Compound & Symmetry & Method & Largest atomic moment [μB] & Magnetisation [T] & Size of the spin polarisation at Fermi level [%] & Lead of parallel spins over the best other order [meV per magnetic atom] \\
\hline
NaFe4Pt2 & P42/mnm & DFT (r2SCAN) & 3.11 & 1.36 & 45 & 32 \\